Compound & Space group & System & Theory & Result \\
\hline
ZnHfO$_3$ & #167 & (11$\bar{2}$6) face & r2SCAN & surface energy 1.38 J/m² \\
Li$_2$Fe$_2$Si$_4$O$_{11}$ & #2 & - & r²SCAN+U & volume 11.0 Å³ per atom \\